At the SevenNet-0 (machine-learned potential) level, Co3SiGe3 [Cm] shows a shear modulus (Hill average) of 38.32 GPa, a Young's modulus (Hill average) of 104.8 GPa, a highest zone-centre vibration of the computed cell of 339.1 cm⁻¹, a Poisson's ratio (Hill average) of 0.367, a longitudinal speed of sound in a polycrystal of 5.012 km/s and a transverse speed of sound in a polycrystal of 2.296 km/s.